r2SCAN+rVV10 with HSE06 band edges run on RhTe (10-10) [P6_3/mmc]/PtO2 (100) [Pnnm] interface (remark: this method failed a lab check: a barrier's change between two metals on one substrate) finished: electron Schottky barrier = 0.969 eV, hole Schottky barrier = 1.14 eV
r2SCAN+rVV10 with HSE06 band edges run on ZrO2 (100) [P4_2/nmc]/KErTe2 (10-11) [R-3m] heterojunction (remark: 4f levels left out) finished: valence band offset of the film with respect to the substrate = -2.62 eV, conduction band offset of the film with respect to the substrate = 1.42 eV
r2SCAN+rVV10 with HSE06 band edges run on LiC (101) [Immm]/AlN (10-10) [P6_3mc] heterojunction finished: valence band offset of the film with respect to the substrate = -0.600 eV, conduction band offset of the film with respect to the substrate = -1.60 eV
r2SCAN+rVV10 run on RuTe2 (110) [Pa-3]/GaP (110) [F-43m] stack finished: W_sep = 1.14 J m-2, d_min (film–substrate) = 2.47 Å, interfacial dipole energy = -0.465 eV
r2SCAN+rVV10 with HSE06 band edges run on CaCd2P2 (10-11) [P-3m1]/Cu3PSe4 (010) [Pmn2_1] heterojunction finished: valence band offset of the film with respect to the substrate = 0.424 eV, conduction band offset of the film with respect to the substrate = 0.971 eV
r2SCAN+rVV10 with HSE06 band edges run on GeO2 (100) [P4_2/mnm]/Tm2O2S (01-11) [P-3m1] heterojunction (remark: 4f levels left out) finished: valence band offset of the film with respect to the substrate = -2.60 eV, conduction band offset of the film with respect to the substrate = -2.98 eV
r2SCAN with HSE06 band edges run on W on Si (100) (remark: this method failed a lab check: a barrier's change between two nitrides or other such compounds on Si or Ge) finished: electron Schottky barrier = 0.444 eV, hole Schottky barrier = 0.675 eV; vs lab value: W on Si: Schottky barrier for electrons = 0.66 eV (n-type, approximate value), Schottky barrier for holes = 0.45 eV (p-type Si)
r2SCAN+rVV10 run on Pbca HfO2(010) on Fm-3m Rb2TeCl6(100) finished: W_sep = 0.460 J m-2, d_min (film–substrate) = 2.65 Å, interfacial dipole energy = 2.73 eV
r2SCAN+rVV10 run on NbN (10-10) [P-6m2]/SrMg (110) [Pm-3m] stack finished: W_sep = 1.97 J m-2, d_min (film–substrate) = 2.09 Å, Φ(film) − Φ(substrate) = 2.72 eV
r2SCAN+rVV10 with HSE06 band edges run on AlP (110) [F-43m]/Lu2WO6 (100) [P2/c] heterojunction, fit 2 finished: valence band offset of the film with respect to the substrate = 3.21 eV, conduction band offset of the film with respect to the substrate = 0.735 eV
r2SCAN+rVV10 run on ZnAlAsSe in Pmn2_1, orthorhombic, partner: Ag(001) finished: r2SCAN+rVV10 work of adhesion Wad with Ag(001) = 0.75 J m-2, wetting ratio with the silver (001) surface calculated using r2SCAN with the rVV10 van der Waals correction = 0.29, interfacial energy γ with the silver (001) surface calculated using r2SCAN+rVV10 = 1.03 J m-2
r2SCAN+rVV10 run on Pm-3m ZrIr3(111) on P3121 GaAsO4(0001) finished: d_min (film–substrate) = 2.06 Å, interfacial dipole energy = -0.0203 eV
r2SCAN+rVV10 run on Fm-3m Al(111) on P21/c Bi2O3(10-1), fit 3 (remark: this method failed a lab check: work of separation) finished: W_sep = 0.582 J m-2
r2SCAN+rVV10 with HSE06 band edges run on P-4m2 AlGaAs2(112) [zincblende (110)] on Cmcm InBr(110) finished: valence band offset of the film with respect to the substrate = 0.0407 eV, conduction band offset of the film with respect to the substrate = 0.485 eV
r2SCAN+rVV10 with HSE06 band edges run on Ir (100) [Fm-3m]/Cu3VSe4 (100) [P-43m] interface, fit 2 (remark: this method failed a lab check: a barrier's change between two metals on one substrate) finished: electron Schottky barrier = 0.915 eV, hole Schottky barrier = 0.782 eV
r2SCAN+rVV10 with HSE06 band edges run on SrPd5 (0001) [P6/mmm]/Sr3V2O8 (0001) [R-3m] interface (remark: this method failed a lab check: a barrier's change between two metals on one substrate) finished: electron Schottky barrier = 1.70 eV, hole Schottky barrier = 3.54 eV